We ran r2SCAN on Mo on Al's site in wurtzite AlN [P63mc] and found that its r_min(Mo–N), charge state q = +1 is 1.98 Å, its Mo dopant offset from the lattice site at q = +1 is 0.16 Å, its r_min(Mo–N), charge state q = -1 is 2.08 Å, its Mo dopant offset from the lattice site at q = -1 is 0.15 Å, its r_min(Mo–N), charge state q = -2 is 2.15 Å and its Mo dopant offset from the lattice site at q = -2 is 0.24 Å.